When La-site Ti (Ti_La) in hexagonal lanthanum(III) oxide (charge +2, spin 1/2, about Cs symmetry, nucleus: La with 7 O at 2.34 to 2.80 Å, 2.8 Å from the atom with the most spin, mean of 2 alike) is calculated with r²SCAN on HSE06 geometries, the net spin within the atom's Voronoi cell is -0.005 electrons.

We ran DD-PBE0 on HSE06 geometries on Si-site Al adjacent to Li at an interstitial site (Al_Si–Li_i) in alpha-quartz silicon dioxide (space group No. 154) (charge -1, spin 1/2, about C1 symmetry, nucleus: Al with 4 O at 1.70 to 1.76 Å and 1 Li at 2.56 Å, part of the defect, 5.06 Å from the atom with the most spin) (remark: this charge is never the stable one) and found that its net spin within the atom's Voronoi cell is 0.000 electrons.